When YSc₄GaN₆ (P4mm) is calculated with DFT-PBEsol, the density is 5.043 g/cm³, the mean distance to the nearest neighbour is 2.156 Å, the lattice constant a is 3.189 Å, the lattice constant c is 13.68 Å and the mean distance from the Ga site to its 6 nearest neighbours is 2.293 Å.
When VNb3P4 (Pmm2) is calculated with DFT-PBE, the density is 6.095 g/cm³, the mean distance to the nearest neighbour is 2.482 Å, the lattice constant a is 3.292 Å, the lattice constant b is 6.589 Å, the lattice constant c is 5.697 Å and the mean distance from the Nb site to its 6 nearest neighbours is 2.534 Å.
In the lab, K (Im-3m) shows a density of 0.862 g/cm³ (at STP). We ran DFT-PBEsol on K (potassium) (R3̄m) and found that its density is 0.914 g/cm³, its mean distance to the nearest neighbour is 4.619 Å, its lattice constant a is 4.680 Å, its lattice constant c is 33.72 Å and its shortest distance from K to another atom is 4.619 Å.
When CsLiTaNbO₆ (R3m) is calculated with DFT-PBEsol, the density is 6.349 g/cm³, the mean distance to the nearest neighbour is 2.010 Å, the lattice constant a is 5.690 Å, the lattice constant c is 14.26 Å and the mean distance from the Cs site to its 12 nearest neighbours is 2.871 Å.
We ran DFT-r2SCAN on β-palladium hydride (-0.8% biaxial strain in the (001) plane) and found that its density is 10.33 g/cm³, its mean distance to the nearest neighbour is 2.037 Å, its shortest distance from Pd to its first shell of neighbours is 2.037 Å, its longest distance from Pd to its first shell of neighbours is 2.081 Å and its strain normal to the (001) plane is 1.353 %.
When ordered SnS₀.₅Se₁.₅ (P6̄m2) is calculated with r²SCAN+D3(BJ), the density is 5.716 g/cm³, the mean distance to the nearest neighbour is 2.730 Å, the lattice constant a is 3.726 Å, the lattice constant c is 24.47 Å and the mean distance from the Sn site to its 6 nearest neighbours is 2.730 Å.
We ran DFT-r2SCAN on BaSrHfZrO₆ (F4̄3m) (-1% biaxial strain in the (001) plane) and found that its density is 6.929 g/cm³, its mean distance to the nearest neighbour is 2.228 Å, its shortest distance from Sr to its first shell of neighbours is 2.910 Å, its longest distance from Sr to its first shell of neighbours is 2.932 Å and its strain normal to the (001) plane is 0.502 %.
When SmPtGa₃ (I4̄m2) is calculated with DFT-PBE, the density is 9.363 g/cm³, the mean distance to the nearest neighbour is 2.693 Å, the lattice constant a is 4.257 Å, the lattice constant c is 10.86 Å and the mean distance from the Pt site to its 4 nearest neighbours is 2.577 Å.